Computed values

Crystal; Theory; Interfacial energy [J m-2]
Sb on AlP(001); DFT-r2SCAN; 0.920
WSi2 on top of ZnS(110); DFT-r2SCAN; 1.93
Mo3Ge on top of Si(111); DFT-r2SCAN; 0.823
NiGe on top of GaP(110); DFT-r2SCAN; 1.17
PtSi on CdSe(0001); DFT-r2SCAN; 0.688
Mg on top of BeTe(001); DFT-r2SCAN; -0.505
CoSi2 on top of BeTe(110); DFT-r2SCAN; 1.68
Ga on top of ZnS(001); DFT-r2SCAN; 0.405
In on Cd2SeTe(110); DFT-r2SCAN; 0.0868
PdCoO2 on GaAs(001); DFT-r2SCAN; -1.75
Er on top of Si(001); DFT-r2SCAN; -1.82
Pd2Si on top of BeTe(110); DFT-r2SCAN; 1.21